Simulation summary

| compound | space group | case | functional | remark | result |
|---|---|---|---|---|---|
| an extra Sn atom in amorphous Zr2Al2O7 | - | charge +4, Fermi level at mid-gap, mean over cells' lowest sites | r2SCAN | not checked against measurements; a learned potential made the glass | solution energy (against bulk Sn) 1.39 eV; solution energy (against a free Sn atom) -1.74 eV |
| Ti2CN | I4_1/amd | In_{N} defect, ordered phase of the alloy | r2SCAN | not checked against measurements | solution energy (against bulk In and N2) 10.17 eV |
| WN | Pm-3m | B at a vacancy trap on the N sublattice, B neighboring 6 W, incl. N vacancy formation, μ_B from B2H6 with H2 as product, μ_N from pure N | RPBE on rescaled r2SCAN geometries | not checked against measurements; a site further from the vacancy may bind it more | solution energy (without zero-point energy) 2.40 eV; solution energy (with zero-point energy from r2SCAN) 2.11 eV |
| CoSi2 | Fm-3m | Cr_{i} defect | PBEsol on r2SCAN geometries | not checked against measurements | solution energy (against bulk Cr) -0.57 eV |